Compound	Space group	Theory	Result
CrFeZr	#38	DFT-r2SCAN	average partial charge on zirconium by Bader partitioning 1.22 e; average partial charge on chromium by Bader partitioning -0.37 e; average partial charge on iron by Bader partitioning -0.85 e
F5H6N2Sb	#62	r2SCAN+rVV10	average partial charge on antimony by Bader partitioning 2.23 e; average partial charge on nitrogen by Bader partitioning -0.83 e; average partial charge on hydrogen by Bader partitioning 0.55 e; average partial charge on fluorine by Bader partitioning -0.78 e